{"formula": "free-standing (011) slab of nonpolar orthorhombic (Pbcn) ZrO2 with 8 cation layers", "case": "indexed with a = 5.0 Å, b = 5.6 Å, c = 5.2 Å, coverage of 3 H2O per 38 Å² on each surface", "xc": "PBEsol on r2SCAN+rVV10 geometries", "remark": "not checked against measurements; the Pbcn crystal isn't quite a minimum", "energy relative to the bulk monoclinic (P21/c) phase and free H2O at 0 K [meV per cation]": 98.1}
{"formula": "free-standing (100) slab of polar orthorhombic (Pca21) HfO2 with 6 cation layers", "case": "polar axis along c, 4 H2O adsorbed on each surface per 25 Å² cell", "xc": "PBEsol on r2SCAN+rVV10 geometries", "remark": "not checked against measurements", "energy relative to the bulk monoclinic (P21/c) phase and free H2O at 0 K [meV per cation]": -226.7, "energy of the crystal that it was cut from relative to the bulk monoclinic (P21/c) phase [meV per cation]": 60.0}